DFT results

Ga on Hf's site near the interface of amorphous HfO2 on amorphous In3GaZn2O8, 2.0 Å into the amorphous HfO2 from interface 2, at a site bonded to 7 O; TASK (remark: one site in one model; one charge is only metastable; the same calculation in HSE06 missed its lab check); defect level (0/-1) above E$_{V}$ of a-In$_{3}$GaZn$_{2}$O$_{8}$: -0.11 eV